Simulation summary

When monoclinic Al2Ag2Mg (C2/m, no. 12) (at 4.5 GPa) is calculated with DFT (LDA), the electronic DOS in a window of about ±0.2 eV centered on the Fermi energy is 0.240 states/eV per atom. When orthorhombic BiSbO3 (Pna21, no. 33) (+1.5% uniaxial strain along [100]) is calculated with DFT-PBEsol, the V/N is 17.2 A^3/atom. When Mn2N (P63/mmc) (+3.6% biaxial strain in the (0001) plane) is calculated with DFT-PBEsol, the lowest zone-center optical phonon frequency (negative if imaginary) is 168.1 cm^-1. We ran DFT (r2SCAN) on LaScTa2O8 (C2) (remark: without LO-TO splitting) and found that its top zone-centre optical mode is 805 cm^-1. When orthorhombic CuPS (Pnma, no. 62) is calculated with hybrid DFT (HSE06) (remark: doubtful), the calculated smallest valence-to-conduction band gap at the same k-point is 0.721 eV. When orthorhombic NbTaN2 (Amm2, no. 38) is calculated with DFT-PBEsol, the enthalpy of formation is -1.29 eV per atom. When tetragonal Al2InP2As (I-4m2, no. 119) is calculated with DFT (r2SCAN) (remark: without LO-TO splitting), the top zone-centre optical mode is 429 cm^-1. We ran HISS on monoclinic ScGaMgSe2Te2 (C2, no. 5) (on the lattice of MgGaAlSe2Te2) and found that its calculated E_gap is 2.18 eV. When Ba2IrO4 (I4/mmm) (-1% biaxial strain in the (110) plane) is calculated with SG4, the electronic DOS in a window of about ±0.2 eV centered on the Fermi energy is 0.517 states/eV per atom, the ΔE vs. the undeformed cell is 2.238 meV per atom and the mean in-plane stress (negative in compression) is -2.234 GPa. When monoclinic MgAs2O6 (C2/m, no. 12) is calculated with DFT-PBEsol, the average electron effective mass is 0.42 m_e. We ran r2SCAN+SOC on tetragonal GaCdBaGe2 (I-4m2, no. 119) and found that its electronic DOS in a window of about ±0.2 eV centered on the Fermi energy is 0.272 states/eV per atom. When CrB-type VB (Cmcm, no. 63) (+1.2% biaxial strain in the (100) plane) is calculated with DFT (r2SCAN), the electronic DOS in a window of about ±0.2 eV centered on the Fermi energy is 0.301 states/eV per atom, the Fermi velocity averaged over the Fermi surface is 4.096 10⁵ m/s, the ΔE vs. the undeformed cell is 5.257 meV per atom and the mean in-plane stress (negative in compression) is 7.674 GPa. We ran GW (G₀W₀@PBEsol) on VP2 (P6/mmm) and found that its electronic DOS in a window of about ±0.2 eV centered on the Fermi energy is 0.805 states/eV per atom and its Fermi velocity averaged over the Fermi surface is 4.736 10⁵ m/s. We ran DFT (LDA) on tetragonal Ru3WSi2 (P4/mmm, no. 123) (remark: doubtful: it includes the strain energy of another functional's geometry) and found that its enthalpy of formation is -0.50 eV per atom. When L10 AuCu (P4/mmm) (+1% uniaxial strain along [110]) is calculated with PET-OMat-S (machine-learned potential), the lowest zone-center optical phonon frequency (negative if imaginary) is 148.0 cm^-1. When monoclinic InAlY2O6 (Cm, no. 8) (-1% biaxial strain in the (100) plane) is calculated with hybrid DFT (HSE06), the a-axis lattice constant is 6.142 angstrom, the b is 10.44 angstrom, the length of lattice vector c is 11.77 angstrom, the mass density is 5.488 g/cc, the average nearest-neighbor distance ⟨dNN⟩ is 1.989 angstrom and the shortest O nearest-neighbour distance is 1.833 angstrom.